DFT results

Task: estimate the DFT-r2SCAN result for the Σ3 (111)[1-10] symmetric tilt grain boundary in CsCl-type IrAl with interstitial O (lowest-energy site, one solute atom per 0.62 nm²).
Answer: Bader charge of the O solute -1.66 e and Voronoi volume of the O solute 12.9 Å³